Simulation summary

Task: estimate the r2SCAN+rVV10 result for bis(2,4-dimethylpentadienyl)ruthenium adsorbed on a full inhibitor layer of acetic acid (bound by AcOH + OH* → C2H3O2* + H2O; 0.7 per nm²) on methylated amorphous SiO2 (a model of SiOCH), with 2.8 Si-CH3 and 1.4 OH per nm² (1.45 nm² cell) (remark: one patch of a glass that a learned potential made; the slab may have a lower form).
Answer: shortest adsorbate–surface H–Si distance (H of the adsorbate, Si of the surface) 3.00 Å, vertical distance of the precursor's Ru above the undisturbed layer's highest heavy atom 2.1 Å and adsorbate net charge from Bader analysis 0.01 e